Calculated properties

compound  system  theory  remark  result
amorphous oxide with a metal composition of In:Ga:Zn = 1:4:1  Ga atom (neighbours O at 1.88, 1.95, 1.96 and 2.21 Å; H at 1.53 Å; nearest metal Ga at 3.05 Å; 1.53 Å from the defect) at an O vacancy holding two H (charge 0; as two H on metals; the missing O was bonded to 1 In and 2 Ga; nearest metals Ga at 2.1 Å, Ga at 2.4 Å, In at 2.5 Å, Ga at 2.9 Å and Ga at 3.3 Å)  r2SCAN  such values missed their lab check; a learned potential made the glass  ⁷¹Ga C_Q -28.6 MHz; asymmetry parameter η of the electric field gradient tensor 0.59
PO_ads → O_ads + P_ads on the (321) surface of molybdenum  -  RPBE//rev-vdW-DF2  not checked against measurements  reaction energy at infinite separation of the adsorbed species -1.42 eV
solid Al2(C7H17N2)2H4 (C7H17N2 has SMILES CN(C)CC(C)(C)C[NH-])  molecular crystal, space group P21/c, 2 formula units per primitive cell, hypothetical packing copied from the Ga analogue  rev-vdW-DF2  -  mass per unit volume 1.079 g/cm³; length of the crystallographic unique axis 6.078 Å
clean m-HfO$_{2}$($\bar{1}$11)  ligand transfer O* + BF3 → O-BF2* + F*, which hands F to a top Hf atom (originally bonded to 6 O), periodic surface cell, 1.31 nm² in area  r2SCAN+rVV10  the saddle covers only a later part of the step  ZPVE correction to the activation barrier from the adsorbed state -0.02 eV; ZPE correction to the transition-state energy (vs. separated reactants) 0.03 eV
(101)-oriented alpha-cristobalite SiO$_{2}$ with 4.9 Q3 Si-OH surface sites per nm²  band of the symmetric C-H stretch of CH3 bonded to Si (2 modes per cell) at the reacting site after the step O-H* + SiMe2(NMe2)2 → O-SiMe2(NMe2)* + HNMe2, computational cell 1.6 nm² in area  PBEsol  not checked against measurements; the product may have lower forms  infrared intensity I$_{⊥}$ (per cell, field perpendicular to the surface plane) 3.2 km/mol
the aqueous cleavage of the Si-O bond of Si(NHSiH3)(OSiH3)(OH)-OSiH3 (a cluster model of silicon oxynitride) by HF  3 further explicit waters, etchant at 1 mol/L, an alternative to the lowest path found, associative path  PBE0-D3(BJ)/SMD//B3LYP-D4  this method missed its lab check; a structure keeps a stray imaginary mode  Δ‡G at 25 °C (greatest increase from the reactants or any preceding local minimum) 61.0 kJ/mol
zinc blende GaN with Mg on 16.7% of the cation sites and Hf on 16.7% of the cation sites  stress-free, one quasi-random Ga32Mg8Hf8N48 cell  r2SCAN+rVV10  not checked against measurements  E − E$_{wz}$ 26.1 meV per formula unit
F adatom on clean RuAl(110)  surface concentration 1.00E14 cm-2  r2SCAN+rVV10  -  shortest F(adsorbate)-Ru(surface) bond length 2.41 Å; shortest F(adsorbate)-Al(surface) bond length 1.76 Å